Q: What does PET-OMAD-S (machine-learned potential) give for trigonal Be3Hg3SeTe5 [P3m1, no. 156] (uniaxial [0001] strain of -1%)?
A: The strain energy is 0.697 meV/atom and the uniaxial stress (+ tensile, − compressive) is -0.866 GPa.

Task: estimate the r²SCAN result for cubic nickel platinum silicide NiPt3Si8 [Pm-3m, no. 221] (+1.2% equibiaxial strain in (110)) (remark: doubtful).
Answer: strain energy 1.998 meV/atom

Q: What does r²SCAN give for α-Na2UO4 (+1.5% [100]/[010] shear strain)?
A: The strain energy is 0.291 meV/atom and the σ_shear is 0.449 GPa.

Task: estimate the SevenNet-0 (machine-learned potential) result for trigonal tantalum tungsten molybdenum arsenide TaW4MoAs6 [P3m1, no. 156] (uniaxial [0001] strain of -0.8%).
Answer: strain energy 0.736 meV/atom and uniaxial stress (+ tensile, − compressive) -1.452 GPa

Task: estimate the r2SCAN+SOC result for orthorhombic zirconium platinum silicide ZrPtSi [Pnma, no. 62] (uniaxial [001] strain of +2%).
Answer: strain energy 5.722 meV/atom and uniaxial stress (+ tensile, − compressive) 5.453 GPa

Q: What does PET-OMat-S (machine-learned potential) give for orthorhombic manganese nitride Mn2N [Pnnm, no. 58] ((001) biaxial strain, ε∥ = +2%, ε⊥ = 0)?
A: The strain energy is 7.399 meV/atom and the average of the two in-plane principal stresses (tension taken as positive) is 5.025 GPa.

Q: What does PET-MAD-S 1.6 (machine-learned potential) give for hexagonal zirconium germanide Zr5Ge3 [P63/mcm, no. 193] (+2% equibiaxial strain in (0001))?
A: The strain energy is 13.24 meV/atom and the average of the two in-plane principal stresses (tension taken as positive) is 5.174 GPa.

Task: estimate the rigid-ion Morse (force field) result for orthorhombic magnesium titanium oxide Mg2TiO4 [Imma, no. 74] ((010) biaxial strain, ε∥ = -2.4%, ε⊥ = 0).
Answer: strain energy 13.91 meV/atom and average of the two in-plane principal stresses (tension taken as positive) -8.969 GPa

Q: What does GGA-PBEsol give for orthorhombic lead tin magnesium telluride PbSnMgTe3 [Imm2, no. 44] (+2% equibiaxial strain in (100))?
A: The strain energy is 6.270 meV/atom and the average of the two in-plane principal stresses (tension taken as positive) is 1.617 GPa.

Q: What does PET-OMat-S (machine-learned potential) give for tetragonal intermetallic Cu8Ga [I4/mmm, no. 139] (uniaxial [001] strain of +2%)?
A: The strain energy is 1.082 meV/atom and the uniaxial stress (+ tensile, − compressive) is 1.469 GPa.

Task: estimate the OFR2 result for antiperovskite Ca3SnO [Pm-3m, no. 221] (+1.5% equibiaxial strain in (110)).
Answer: strain energy 3.415 meV/atom and average of the two in-plane principal stresses (tension taken as positive) 2.131 GPa

Q: What does BEEF-vdW give for chalcopyrite AgAlS2 ((100) biaxial strain, ε∥ = +2%, ε⊥ = 0)?
A: The strain energy is 6.367 meV/atom and the average of the two in-plane principal stresses (tension taken as positive) is 2.307 GPa.